DFT results

Compound & Symmetry & Case & experimental value & Method & Theoretical band gap [eV] \\
\hline
Y₂Ni₂Sn & - & slab cut parallel to the (010) plane, about 11 Å thick, with Au for the outermost Ni & - & HSE06 & 0.0 \\
SrCuSn₂ (001) surface & Cmcm, no. 63 & 9.0 Å film & - & HSE06 & 0.0 \\
InAl₃PAs₃ (112̄0) surface & P3m1, no. 156 & 10.1 Å film & - & LDA & 1.3 \\
Ta₃NbRh₁₂ & Im3̄m, no. 229 & - & - & MS1 & 0.0 \\
Ba2NiO4 & I4/mmm & (001) surface, 12.9 Å film & - & HISS & 0.0 \\
Ir₃Ga₂Al & P4/mmm, no. 123 & - & - & HSE06 & 0.0 \\
NbIr₈ & I4/mmm, no. 139 & - & - & r2SCAN+SOC & 0.0 \\
Cs₂TcBr₆ (110) surface & Fm3̄m, no. 225 & 14.8 Å film & - & HISS & 0.0 \\
Cd5SSeTe3 & R3m & - & - & HSE06 & 1.0 \\
Sc5Si2Te2 & - & (001) film, about 11 Å thick (on the ordered crystal's own axes), with La for the outermost Sc & - & r²SCAN & 0.0 \\
Ti₄Rh₅Al & P4/mmm, no. 123 & - & - & LDA & 0.0 \\
Mg₂ZrO₄ (010) surface & C2/m, no. 12 & 6.6 Å film & - & HISS+SOC & 5.2 \\
PtSeTe & P21/m & (001) surface, 13.6 Å film & - & HSE06 & 0.0 \\
SnZnSeTe & P6₃mc, no. 186 & two-dimensional structure, 2 layers & - & sX-LDA & 0.8 \\
orthorhombic Pd₂Sn (010) surface & - & 8.7 Å film & bulk Pd2Sn (C37, Pnma): band gap = 0 eV (a metal, no gap) & BLYP & 0.0 \\
Nb2Mn2Ni2AlGa & P-4m2 & - & - & r²SCAN & 0.0 \\
Ti₄FeNi & Cmmm, no. 65 & - & - & HSE06 & 0.0 \\
Mg₂Cr₂O₇ (110) surface & C2/m, no. 12 & 9.9 Å film & - & HSE06 & 1.9 \\
HfZrAg & I4mm & - & - & LDA & 0.0 \\
Ti2NbB4 & Immm & (100) surface, 7.6 Å film & - & HSE12+SOC & 0.0 \\
La₅Ga₄Al (110) surface & P4/mmm, no. 123 & 10.5 Å film & - & HISS & 0.0 \\
Y₂ScGa₆ (101̄0) surface & P6/mmm, no. 191 & 6.3 Å film & - & LDA & 0.0 \\
Ca₂Al₃ (100) surface & Fdd2, no. 43 & 12.7 Å film & - & TASK & 0.0 \\
Mg₂ScZn (110) surface & P4mm, no. 99 & 13.3 Å film & - & HSEsol & 0.0 \\
CaPtCuGa₂ & I4̄m2, no. 119 & - & - & vdW-DF-cx & 0.0 \\
MoSeTe & P6₃mc, no. 186 & - & - & sX-LDA & 0.8 \\
ZnAl₂SeTe₃ & P1, no. 1 & - & - & r²SCAN & 2.1 \\
KZnSb (112̄0) surface & P6₃/mmc, no. 194 & 4.5 Å film & - & r²SCAN & 1.7 \\
CsO₃Br & R3m, no. 160 & - & - & PBEsol & 4.0 \\
Ni4Zn3Ge & I4/mmm & (100) surface, 3.8 Å film & - & HISS & 0.0 \\
Pd₃Au₂AgSn₆ (100) surface & C2/m, no. 12 & 6.6 Å film & - & r²SCAN & 0.0 \\
Zr2WPdSi4 & Pm & - & - & LAK & 0.0 \\